Q: What does r2SCAN+rVV10 give for GeO2 (10-11) [P3121]/La2SiO5 (100) [P21/c]?
A: The work of separation W_sep is 1.16 J/m^2 and the interfacial dipole is 1.67 eV.